Simulation summary

Compound, Symmetry, Case, Functional, Remark, Result
Zr₃Al/a-Al₂O₃ gate stack, -, -, r²SCAN, a learned potential made the glass, work function of the metal surface exposed by separating the interface 3.39 eV; rigid work of separation 2.85 J/m^2
rhombohedral TlBiS₂ (10-14)/rhombohedral GeTe (11-20), -, -, r2SCAN+rVV10 with HSE06 band edges, -, band offset VBM(TlBiS₂) − VBM(GeTe) -0.205 eV; band offset CBM(TlBiS₂) − CBM(GeTe) -0.513 eV
cubic RuAl (100)/orthorhombic AgCu₂PS₄ (010), -, -, r2SCAN+rVV10, -, minimum interfacial distance 2.23 angstrom; interfacial dipole -0.615 eV
a-SiO₂/a-HfO₂ interface with Ba–Sc oxide interlayer (cation ratio 75:25), -, -, r²SCAN, a learned potential made the glass, V_t shift -1.13 V; thickness increase 2.88 angstrom; energy difference ΔE per cation relative to the parent oxide crystal -1.11 eV
cubic MgAg (110)/α-CaF₂ (111) stack, -, -, r2SCAN+rVV10 with HSE06 band edges, this method failed a lab check: a barrier's change between two metals on one substrate, Schottky barrier to the conduction band 2.39 eV; Schottky barrier to the valence band 7.10 eV
tetragonal Zn₄BeS₅, I-4m2, -, an estimate of the branch point (r2SCAN), -, E_BP − E_VBM 1.53 eV
"Pnma YF3(010) on Cmce KO(010), fit 2", -, -, r2SCAN+rVV10 with HSE06 band edges, -, band offset VBM(YF₃) − VBM(KO) -6.56 eV; band offset CBM(YF₃) − CBM(KO) -0.480 eV
P63mc ZnO(0001)A on Pnma SrZnO2(001), -, -, r2SCAN+rVV10, -, work of interfacial separation 2.16 J/m^2; minimum interfacial distance 1.93 angstrom; interfacial dipole 0.247 eV
"I41/amd Sn(110) on Pm-3m LaPb3(110), fit 3", -, -, r2SCAN+rVV10, -, work of interfacial separation 1.29 J/m^2; minimum interfacial distance 3.03 angstrom; work function of Sn minus that of LaPb₃ 1.26 eV
Fm-3m Ag(111) on C2/c Ta2O5(100), -, -, r2SCAN+rVV10, -, minimum interfacial distance 2.43 angstrom; interfacial dipole 0.201 eV
PbO/In2Se3-down heterobilayer, -, -, r2SCAN+rVV10 with HSE06 band edges, this method failed a lab check: barrier for holes, band offset VBM(In₂Se₃-down) − VBM(PbO) -0.0213 eV
monoclinic Fe₈Co₂Ga, C2/m, (6 0 1) surface, r²SCAN, -, work function φ 4.81 eV